Calculated properties

FeAl₂F₉ in #164 ((0001) plane strained biaxially by +2%, remaining dimensions unchanged) was studied in LDA, where its computed electronic band gap equals 2.06 eV.